Calculated properties

formula  space group  system  functional  remark  result
orthorhombic Ti5WAlSnO  Pmn21  -  DFT-PBEsol  -  magnetic moment per atom 0.00 μB per atom
monoclinic Pm2O3  C2/m  interstitial H atom  DFT-r2SCAN  4f moments left out  H–host binding energy for a single guest atom -1.95 eV; excess volume of the cell with one added H atom over the pristine cell 4.8 Å³; total magnetic moment of the cell with one extra H atom relative to the pristine cell 1 μ_B
triclinic LiGdHg7Cd7Te8Se8  P1  -  HSEsol  -  volumetric mass density 6.71 g/cm³; energy relative to competing phases 80 meV atom⁻¹
trigonal YF3  P-3c1  (0001) slab  DFT-r2SCAN  -  IP 9.24 eV
tetragonal MnPd4  I4/m  -  DFT-r2SCAN  -  volumetric mass density 10.71 g/cm³; energy relative to competing phases 9 meV atom⁻¹; E_coh per atom 4.22 eV per atom; density of states at the Fermi level 0.97 per eV per atom
Sr2SnSiN4  I-4  -  DFT-r2SCAN  -  bulk modulus K 113 GPa
CaN7  Fmmm  -  DFT-r2SCAN  the magnetic order is undecided  maximum on-site magnetic moment 0.12 μ_B; μ_0M_s 0.03 T; abs((N_↑ − N_↓)/(N_↑ + N_↓)) at EF 6 %
rhombohedral ReBr3  R-3m  -  DFT-HSE06  -  theoretical bandgap 1.46 eV
cubic CuAlI4  P-43n  -  r2SCAN+rVV10  -  volumetric mass density 3.62 g/cm³; energy relative to competing phases 45 meV atom⁻¹; E_coh per atom 2.81 eV per atom
tetragonal Ti3Au2ZnGa6  P4/mmm  -  r2SCAN+rVV10  -  bulk modulus K 131 GPa
tetragonal KLa2AlSe5  I4/mcm  -  DFT-r2SCAN  -  shear modulus 27 GPa; tensile modulus 67 GPa
monoclinic MgNb8C6As4  P2/m  -  DFT-r2SCAN  -  shear modulus 63 GPa; tensile modulus 166 GPa
monoclinic TlMg5Cd2InTe8  P21/m  -  DFT-r2SCAN  -  magnetic moment per atom 0.00 μB per atom
PrNiSb2  P4/nmm  -  DFT-r2SCAN  4f levels left out  theoretical bandgap 0.00 eV
orthorhombic RbTaMoSe2S2  Pmm2  -  r2SCAN+rVV10  -  magnetic moment per atom 0.00 μB per atom
CaMg7Si8As16  P1  -  DFT-r2SCAN  -  bulk modulus K 62 GPa